Calculations on CaZrGeO5 (#2) with an optimally tuned hybrid (PBE-based, with a spin-orbit correction) yield a theoretical lowest direct band gap minus fundamental band gap from the optimally tuned hybrid of 0.00 eV.
Calculations on calcite calcium carbonate with an optimally tuned hybrid (PBE-based) yield a theoretical lowest direct band gap minus fundamental band gap from the optimally tuned hybrid of 0.26 eV, a SR exact-exchange weight from optimal tuning of 36.4 % and a spread Ω of the Wannier function used in the optimal tuning of 1.61 Å².
Calculations on defect chalcopyrite zinc indium telluride with an optimally tuned hybrid (PBE-based, with a spin-orbit correction) yield a theoretical lowest direct band gap minus fundamental band gap from the optimally tuned hybrid of 0.00 eV.
Calculations on Sr2Si5N8 (#31) with an optimally tuned hybrid (PBE-based, with a spin-orbit correction) yield a theoretical lowest direct band gap minus fundamental band gap from the optimally tuned hybrid of 0.05 eV.
Calculations on Hf3SnO8 (#3) with an optimally tuned hybrid (PBE-based, with a spin-orbit correction) yield a theoretical lowest direct band gap minus fundamental band gap from the optimally tuned hybrid of 0.12 eV.
With an optimally tuned hybrid (PBE-based, with a spin-orbit correction), we obtain for Sr3AlAs3 (#64) a theoretical lowest direct band gap minus fundamental band gap from the optimally tuned hybrid of 0.00 eV.